Calculated properties

1. HCoOCl (P6$_{3}$mc, No. 186), (11$\bar{2}$0) surface, 8.2 Å film: GAM net magnetization 0.75 μB per atom